First-principles data

At the DFT (PBE) level, MoWCO [#156] (remark: without LO-TO splitting) shows a top zone-centre optical mode of 789 cm⁻¹.